Calculated properties

| Crystal | System | Theory | Remark | Log10 of the uptake rate on W(110) over that on SiO2 (150 °C) | Log10 of the uptake rate on W(110) over that on SiO2 (250 °C) |
|---|---|---|---|---|---|
| clean W(110) vs. amorphous SiO2 with 4.1 OH/nm² | initial uptake of AlCl3 after the inhibitor (dimethylamino)trimethylsilane (100 Pa; a layer with a one-molecule gap in each cell wherever it stays), 10 Pa precursor partial pressure | transition-state theory on r2SCAN+rVV10 (no better than guessing on published processes) | this method missed its lab check on sticking probabilities; first steps on ideal surfaces, not a film's selectivity; one patch of a glass that a learned potential made; the reference surface relaxed to a lower form; the slab has a lower form; this approach missed its lab check on selectivity; uptake on SiO2 may be too high; uptake on W(110) may be too high | 0.0 | 0.0 |